According to hybrid DFT (HSE06), HfAuAl in P63/mmc (remark: without LO-TO splitting) has a highest Γ-point phonon frequency of 336 1/cm.

At the r²SCAN+D4 level, Bi₄SeTe₅ in No. 12 shows a directionally averaged hole effective mass (harmonic mean) of 0.210 m₀.

At the DFT (r2SCAN) level, Al₄TaY in No. 216 shows a volumetric mass density of 5.917 g/cc, a mean nearest-neighbour distance of 2.798 Å, a lattice parameter along the a axis of 7.513 Å and an Y-site bond length averaged over the 16 nearest neighbours of 3.151 Å.

According to DFT (r2SCAN), MnNiCaGe₂ in No. 119 has a N(E) within ~0.2 eV of EF of 0.448 states/eV per atom, a spin polarisation of the electronic states near the Fermi level of 26.14 % and a largest atomic spin magnetic moment of 3.565 Bohr magnetons.